Simulation summary

Calculations on the 180° domain wall on (100) in polar orthorhombic (Pca21) ZrO2 (with the tetragonal pattern kept and the polar layers shifted by half a cell, strained across the polar axis by 0% along a and +3% along b) with DFT-PBEsol (remark: not checked against measurements) yield a wall energy of 301.4 mJ/m² and a polarization jump across the domain wall, O kept within its cation tetrahedron of 99.2 μC/cm2.